Calculated properties

Task: estimate the HSE06 result for interstitial Ta (Ta(i)) in beta-Si3N4 (charge 0, spin 1/2, about S6 symmetry, nucleus: Si with 4 N at 1.73 to 1.74 Å, 5.76 Å from the atom with the most spin, mean of 6 alike) (remark: the isotropic part lacks core polarization).
Answer: ²⁹Si A-tensor principal component of least magnitude 0.41 MHz, middle principal silicon-29 HFC value by magnitude 0.68 MHz and largest-magnitude principal value of the ²⁹Si hyperfine tensor 0.71 MHz

Task: estimate the HSE06 result for the Sn–vacancy pair (SnSi–VSi) in Si (charge -1, spin 1/2, about C2h symmetry, nucleus: Si with 4 Si at 2.35 to 2.36 Å, 3.89 Å from the atom with the most spin, mean of 4 alike) (remark: sensitive to the k-mesh; the isotropic part lacks core polarization).
Answer: ²⁹Si A-tensor principal component of least magnitude -6.72 MHz, middle principal silicon-29 HFC value by magnitude -7.03 MHz and largest-magnitude principal value of the ²⁹Si hyperfine tensor -13.6 MHz

Task: estimate the HSE06 result for a vacant Si site neighboring interstitial F (Va(Si)–F(i)) in 4H-SiC (4H polytype, charge 0, spin 3/2, on the hexagonal site of Si, about Cs symmetry, nucleus: Si with 4 C at 1.83 to 1.90 Å, 1.83 Å from the atom with the most spin, mean of 4 alike) (remark: a state with opposed spins is lower; not HSE06's ground state; the isotropic part lacks core polarization).
Answer: ²⁹Si A-tensor principal component of least magnitude 11.5 MHz, middle principal silicon-29 HFC value by magnitude 11.7 MHz and largest-magnitude principal value of the ²⁹Si hyperfine tensor 12.1 MHz

Q: What does HSE06 give for an oxygen–silicon divacancy (VO–VSi) in α-quartz SiO2 (charge +1, spin 1/2, about C1 symmetry, nucleus: Si with 4 O at 1.60 to 1.64 Å, 4.33 Å from the atom with the most spin) (remark: this charge is never the stable one; the isotropic part lacks core polarization)?
A: The ²⁹Si A-tensor principal component of least magnitude is 0.88 MHz, the middle principal silicon-29 HFC value by magnitude is 1.66 MHz and the largest-magnitude principal value of the ²⁹Si hyperfine tensor is 1.75 MHz.